Computed values

DSH predicts that C<sub>5</sub>H<sub>5</sub>NO in P4<sub>1</sub>2<sub>1</sub>2 (pressurized to 6 GPa) has a calculated smallest direct gap of 5.680 eV.

BEEF-vdW gives Ag<sub>13</sub>In<sub>3</sub> intermetallic in Amm2 a N(E) within ~0.4 eV of E<sub>F</sub> of 0.309 states/eV per atom.

SevenNet-0 (machine-learned potential) gives MnPt6Zn in P4/mmm a cell volume per atom of 15.3 Å^3/atom.

AM05 gives Y4Hf3Si3O18 in Cm (remark: doubtful: it includes the strain energy of another functional's geometry) a heat of formation of -3.16 eV per atom.

PBEsol+DMFT gives CaNiN (calcium nickel nitride) in P4/mmm (uniaxial strain ε = +1.6% along [001]) a largest long-lived d-shell local moment in the paramagnetic state of 0.193 μ_B, a highest instantaneous on-site magnetic moment of the d electrons of 1.029 μ_B and a quasi-particle mass in units of the bare band mass of 1.565.

rVV10 gives CH<sub>3</sub>Cl in Cmc2<sub>1</sub> a heat of formation of -0.34 eV per atom.

GGA-PBEsol gives SrO (strontium oxide) in P6<sub>3</sub>/mmc an onset energy of strong light absorption (abs. coeff. 10/μm) of 3.706 eV, a reflectance R at λ = 589 nm of 13.03 %, a refractive index n (λ = 589 nm) of 2.130, an extinction coefficient at 589 nm of 0.000, a refractive index n (λ = 193 nm) of 1.955 and an extinction coefficient at 193 nm of 0.547. In experiments on SrO (Fm-3m), the refractive index is 1.871 (at 589 nm).

HSE gives Nb<sub>3</sub>Si<sub>5</sub>C<sub>8</sub> in P3m1 (pressurized to 9 GPa) a calculated band gap of 0.00 eV.

MACE-MPA-0 (machine-learned potential) predicts that GaAl6NAs6 in Cm (+2.4% uniaxial strain along [100]) has a cell volume per atom of 21.4 Å^3/atom.

r²SCAN predicts that Sc<sub>2</sub>Pd<sub>4</sub>ZnIn intermetallic in R-3m ((11-20) in-plane biaxial strain of +1.5%) has a cell volume per atom of 16.9 Å^3/atom.

r²SCAN gives TiRuPt<sub>2</sub>Si<sub>5</sub> (titanium ruthenium platinum silicide) in P3m1 (uniaxial strain ε = -1.5% along [0001]) a mean lateral strain ε<sub>lat</sub> of 0.559 %.

GFN1-xTB (tight binding) predicts that Cu7Pb in Fm-3m has a bulk elastic modulus of 73 GPa.

MACE-MPA-0 (machine-learned potential) gives Zr<sub>2</sub>MnIr<sub>2</sub>NiAl<sub>2</sub> in Fmm2 a cell volume per atom of 15.3 Å^3/atom.

OFR2 gives PdSn<sub>3</sub>Bi<sub>3</sub> intermetallic in I4mm (remark: doubtful: it includes the strain energy of another functional's geometry) a heat of formation of 0.03 eV per atom.

r²SCAN predicts that chalcopyrite-type ZnSnP<sub>2</sub> ((001) in-plane biaxial strain of +2%) has a median of the energy distribution of optical transitions of 4.213 eV, a strain energy per atom of 6.125 meV atom⁻¹ and a mean in-plane stress σ<sub>∥</sub> (positive = tensile) of 2.156 GPa.

r2SCAN+D3(BJ) gives O in P4<sub>1</sub>2<sub>1</sub>2 (pressurized to 4 GPa) a cell volume per atom of 12.9 Å^3/atom.

r²SCAN predicts that Ba<sub>2</sub>CoPtN (barium cobalt platinum nitride) in P4/mmm (remark: not the ground state; doubtful) has a C33 of 250.0 GPa, a C44 of 14.56 GPa, a Poisson's ratio (Voigt–Reuss–Hill average) of 0.318, a v<sub>L</sub> (polycrystal) of 3.784 km/s, a transverse elastic wave velocity in the polycrystal of 1.956 km/s and a Debye temperature from elastic constants of 230.6 K.

GGA-PBEsol predicts that Y<sub>4</sub>PdPtN<sub>4</sub> (yttrium palladium platinum nitride) in Cmmm has a heat of formation of -1.55 eV per atom.

MACE-MPA-0 (machine-learned potential) gives Y<sub>4</sub>BiSb<sub>3</sub> (yttrium bismuth antimonide) in Cmmm a G<sub>H</sub> of 33.69 GPa, a Young's modulus E in the Hill approximation of 84.30 GPa, a Poisson's ratio (Voigt–Reuss–Hill average) of 0.251, a v<sub>L</sub> (polycrystal) of 4.004 km/s, a transverse elastic wave velocity in the polycrystal of 2.308 km/s and a Debye temperature from elastic constants of 244.2 K.

DFT-LDA gives anti-La2O3-type Mg<sub>3</sub>N<sub>2</sub> a cell volume per atom of 11.1 Å^3/atom.

GGA-PBEsol predicts that FePt<sub>2</sub>Ag intermetallic in P4/mmm (in the unit cell of FePt<sub>2</sub>Zn) has an orbital contribution to the magnetic moment of the most magnetic element of 0.049 μ_B.

r2SCAN+D3(BJ) gives In<sub>3</sub>Ga<sub>2</sub>AsSb<sub>4</sub> in Imm2 a heat of formation of -0.21 eV per atom.

r2SCAN+D3(BJ) gives YInSe<sub>3</sub> (yttrium indium selenide) in R3m a cell volume per atom of 28.6 Å^3/atom.

HSE predicts that Zr<sub>2</sub>CrHf<sub>2</sub>Mn intermetallic in Cmcm (remark: doubtful: it relaxed to a cell whose proportions differ from the given one's by over 8%) has a N(E) within ~0.4 eV of E<sub>F</sub> of 0.712 states/eV per atom.

PET-OMAD-S (machine-learned potential) gives RbNa<sub>2</sub>Tl<sub>3</sub>I<sub>6</sub> (rubidium sodium thallium iodide) in C2/m a bulk elastic modulus of 15 GPa.

PET-OMat-S (machine-learned potential) predicts that Ti<sub>2</sub>W<sub>7</sub> intermetallic in P-3m1 (remark: without LO-TO splitting) has a highest phonon wavenumber at q = 0 (without LO–TO splitting) of 278 1/cm.

SevenNet-l3i5 (machine-learned potential) gives Fe6CoPt2Ni in P4mm (remark: without LO-TO splitting) a highest phonon wavenumber at q = 0 (without LO–TO splitting) of 323 1/cm.

HSE gives Hf2CoPd3Ge3 in Amm2 (on the lattice of Ti2CoPd3Ge3) a magnetic moment of 0.24 μB per atom.

r²SCAN predicts that Rb<sub>2</sub>BaZn<sub>2</sub>S<sub>4</sub> (rubidium barium zinc sulfide) in P-1 (P-1-type order, 25% pairs of dissimilar atoms) has an energy difference ΔE with respect to the C2/m ordered configuration of 57.46 meV atom⁻¹.

r²SCAN predicts that Sr<sub>3</sub>PtAl<sub>2</sub>InPb<sub>2</sub> in Amm2 has a cell volume per atom of 26.9 Å^3/atom.

WC predicts that Sr<sub>2</sub>Pt<sub>6</sub>Sn intermetallic in C2/m (in the unit cell of Sr<sub>2</sub>Ni<sub>6</sub>Sn) has a N(E) within ~0.2 eV of E<sub>F</sub> of 0.314 states/eV per atom.

r²SCAN predicts that InGa<sub>3</sub>SbAs<sub>3</sub> in P1 (remark: doubtful: the gap is so narrow that the bands may be inverted) has a m<sub>e</sub>* of 0.03 m0.